DFT results

At the HSE06 ΔSCF on r2SCAN+rVV10 geometries level, an F atom (bonded to Xe; accepting an H bond from O) of intact adsorbed XeF2 on TiO2(001) (anatase, hydroxylated, terminal OH at 4.7 nm⁻²) (surface coverage 0.78 nm⁻²) (remark: its lab check passed, but had no case like this; the real surface's full reconstruction is left out; at best metastable, as a reacted form is lower; less sure, as electrons probably drifted into a level that the hole pulls down) shows an EB(F 1s) (adsorbate-free surface E_vac = 0, calibrated to one experimental line) of 690.68 eV. At the HSE06 on r2SCAN geometries level, an O atom (bonded to 4 Zn; 3.55 Å from the defect) at interstitial H (charge -1; as a hydroxyl; nearest metals Zn at 2.4 Å, Ga at 2.6 Å, Zn at 2.6 Å, Ga at 2.6 Å and Zn at 3.0 Å) in amorphous Ga-Zn-O with Ga:Zn = 1:2 (remark: such values missed their lab check; a learned potential made the glass; metals trap two of the electrons, and in HSE06 such forms are almost never as stable as charge +1) shows a C_Q (e²qQ/h) of ¹⁷O of 1.22 MHz. At the rev-vdW-DF2 level, the transition state for diffusion of C into the Si-terminated C49-TiSi2(021) surface (axes a < c < b, 1.2 C atoms/nm², between its most stable site up to 2.37 Å deep and that 2.37 to 4.73 Å deep) (remark: the real surface would probably be partly covered by its own adatoms) shows a height h of C above the top atoms of the bare surface of -3.93 Å, a nearest-neighbor C–Si distance of 1.80 Å, a nearest-neighbor C–Ti distance of 2.06 Å and a Bader charge on C of -2.41 e. At the r2SCAN level, a Zr dopant on a Si site in Pd2Si (space group No. 189) (energetically preferred site among the inequivalent ones) (remark: not checked against measurements) shows a solution energy of Zr relative to bulk Zr and bulk Si of 0.46 eV. According to LDA on PBEsol geometries, randomly distributed Pt_Ir substitutional defects in Ir (space group No. 225) (defect-to-lattice-site ratio 5.8:100) has a Fermi-level DOS per atom of 0.90 states/(eV atom). At the ωB97X-D3(BJ) level, the transition state of the gas-phase oxidative addition Pt(CH3)2(CO) + H2O → PtH(CH3)2(OH)(CO) (singlet path) shows a bond-breaking O···H distance of 1.72 Å, a Mayer bond order of the breaking O–H bond of 0.21, a r_Pt–O (forming bond) of 2.08 Å, a MBO of the forming Pt–O bond of 0.61, a r_Pt–H (forming bond) of 1.53 Å and a MBO of the forming Pt–H bond of 0.82. At the HSE06 ΔSCF on r2SCAN+rVV10 geometries level, a B atom (bonded to 4 H, and to Si of the surface) of intact adsorbed BH3 on fully H-covered Si(111) (one terminal H per top Si) (surface coverage 0.87 nm⁻²) (remark: not checked against measurements) shows a ΔBE(B 1s) vs. gas-phase BH3 (reference B bonded to 3 H) of -4.94 eV. At the ωB97M-V//r2SCAN+rVV10 level, the reaction GaH3* → Ga vacancy + GaH3(g) at a top Ga atom (originally bonded to 5 F) on fivefold-coordinated site on GaF3(01-12) (in-plane supercell area: 2.01 nm2) (remark: not checked against measurements; a state may be metastable) shows an etch product desorption energy of 2.27 eV. At the HSE06 level, a vacancy on the O sublattice next to an interstitial H atom in ordered Hf0.5Zr0.5O2 (space group No. 7) (O site, 1 Hf + 2 Zr neighbours at a mean 2.11 Å, net moment 0 μB at charge -1 and 1 μB at charge -2, metastable form at charge -1) shows an ε(-1/-2) − Ev of 5.06 eV and an Ec − ε(-1/-2) of 0.56 eV. At the PBEsol level, the band of the Hf-O stretch of O bonded to Hf and two W (mixed with the W-O stretch of O bonded to Hf and two W; one mode per cell) at the reacting site after the step HfCl4 → HfCl3* + Cl* on half a monolayer of O in threefold-hollow sites on W(110), 2×1 (slab model with a cell area of 1.1 nm²) (remark: the product may have lower forms) shows a d_avg of the bonds involved in the stretching mode of 1.977 Å. According to PBEsol + non-self-consistent spin-orbit coupling on rescaled r2SCAN geometries, a free-standing (10-10) slab, 1.91 nm thick, of Re (space group No. 194) (16-atomic-layer slab, Re termination on both sides, each cut 0.80 Å above the adjacent layer, 300 K, current ∥ [1-210]) (remark: not checked against measurements) has a ballistic-limit G/W (chemical potential shift Δμ = -0.2 eV) of 23.4 G₀/nm, a ballistic-limit G/W (chemical potential shift Δμ = -0.1 eV) of 21.7 G₀/nm, a ballistic-limit G/W (chemical potential shift Δμ = +0.1 eV) of 22.1 G₀/nm and a ballistic-limit G/W (chemical potential shift Δμ = +0.2 eV) of 22.1 G₀/nm. At the HSE06 (relaxed in HSE06) level, hydrogen interstitial (H_i) in a-In-Sn-Zn-O with In:Sn:Zn = 4:1:1 (150-atom supercell, sample 2) (remark: a learned potential made the glass; not checked against measurements; the RPA puts such levels lower in energy) shows a +1/-1 charge-state transition level measured downward from the CBM (each charge at its preferred site, non-hydride configurations excluded at -1) of -1.25 eV and a defect level +1/-1 below EC (positive = below the CBM), with each charge state at its minimum-energy site of -1.04 eV.